harmonic transition-state theory on RPBE//rev-vdW-DF2 gives CH3C(CH2)N_ads → CH2C(CH2)N_ads + H_ads on silicon-terminated TaSi2(10-12) (remark: the surface itself rearranges) a log10 of the rate constant of the forward reaction in s⁻¹ at 200 °C of -1.2, a log10 of the rate constant of the forward reaction in s⁻¹ at 300 °C of 1.2, a log10 of the rate constant of the forward reaction in s⁻¹ at 400 °C of 2.9 and a log10 k_b (s⁻¹ per site, unit coverages) at 300 °C of 2.9.